DFT results

crystal  system  functional  remark  initial-state Ga 1s binding-energy shift (relative to its element's mean in the defect-free film) [eV]  initial-state Ga 1s binding-energy shift (relative to the same atom without the defect) [eV]
amorphous Ga2O3  Ga atom (bonded to 4 O; 3.99 Å from the defect) at an O vacancy holding one H (charge +1; as H on metal; the missing O was bonded to 3 Ga; nearest metals Ga at 1.9 Å, Ga at 2.2 Å, Ga at 2.2 Å, Ga at 3.2 Å and Ga at 3.4 Å)  DFT-r2SCAN  not checked against measurements; a learned potential made the glass; without the cell's charged background, about 0.2 eV higher per unit of positive charge; with the core hole its sign may differ  -0.02  -0.15